First-principles data

| Formula | Symmetry | Functional | Result |
|---|---|---|---|
| Mg3O2S | Immm | PET-MAD, harmonic, on a structure that the potential relaxed and DFT didn't | wavenumber of the lowest-lying q = 0 optical phonon computed with an ML potential (negative for an unstable mode) 129 cm-1; highest Γ-point phonon frequency without LO-TO splitting (machine-learning potential) 550 cm-1; phonon ω_min over cell-doubling q (ML potential, < 0 if imaginary) 92 cm-1; frequency of the most unstable phonon mode with a machine-learned interatomic potential (negative, or 0 if all modes are stable) 0 cm-1; highest phonon frequency from a machine-learned interatomic potential 663 cm-1; mean phonon frequency ⟨ω⟩ (MLIP) 340 cm-1 |
| MgAuInSe2 | P2_1/m | PET-MAD, harmonic, on a structure that the potential relaxed and DFT didn't | wavenumber of the lowest-lying q = 0 optical phonon computed with an ML potential (negative for an unstable mode) -12 cm-1; highest Γ-point phonon frequency without LO-TO splitting (machine-learning potential) 324 cm-1; phonon ω_min over cell-doubling q (ML potential, < 0 if imaginary) -12 cm-1; frequency of the most unstable phonon mode with a machine-learned interatomic potential (negative, or 0 if all modes are stable) -12 cm-1; highest phonon frequency from a machine-learned interatomic potential 324 cm-1 |